{"compound": "aqueous species Zn(C5H8NO2)(H2O)4⁺", "system": "octahedral, singlet, ligand bound by 1 amine N and 1 carboxyl O; ligand, in any protonation state: L-prolinate", "method": "ωB97M-V/SMD//B3LYP-D4 with no outer waters", "HOMO energy level (E_HOMO) [eV]": -9.772, "LUMO level (possibly a diffuse orbital) [eV]": 0.378, "implicit-solvent free energy of solvation [kJ/mol]": -431.9, "dipole moment relative to the centre of mass [D]": 21.65}
{"compound": "aqueous [Fe(C5H7O2)(OH)(H2O)3]⁺", "system": "octahedral, sextet, ligand bound by 2 carbonyl O; ligand, in any protonation state: acetylacetonate", "method": "ωB97M-V/SMD//B3LYP-D4 with no outer waters", "HOMO energy level (E_HOMO) [eV]": -9.149, "LUMO level (possibly a diffuse orbital) [eV]": -1.157, "implicit-solvent free energy of solvation [kJ/mol]": -286.8, "dipole moment relative to the centre of mass [D]": 7.61}